Ziman's formula (on r²SCAN's electron-phonon coupling, with PBEsol's spin-orbit correction) predicts that HfGeS (P4/nmm) has a temperature coefficient of the phonon-limited resistivity at 300 K (r2SCAN, with any spin-orbit correction) of 0.375 % per K.